Simulation summary

According to GGA-PBEsol, cubic strontium sulfide (No. 225) (constrained to the SrSe lattice) has a Poisson's ratio (Voigt–Reuss–Hill average) of 0.172, a speed of sound (longitudinal, polycrystalline) of 4.503 km/s, an isotropic aggregate VS of 2.833 km/s and a θD^el of 300.0 K.